DFT results

Compound & Case & Theory & Remark & Migration energy of the Ge–vacancy pair on Rh sites along [$\bar{1}$01] [eV] & Migration energy of the Ge–vacancy pair on Rh sites along [1$\bar{2}$1] [eV] \\
\hline
Ge diffusion along the Rh(111)/Ti-terminated TiN(111) coincidence interface & periodic interface cell with 16:13 surface cells, 13.9° between the lattices, TiN strain -0.4% × -0.4% & RPBE & the same calculation in r2SCAN missed its lab check; an idealized interface; metastable, as the host can rebuild around the defect & 1.41 & 1.41 \\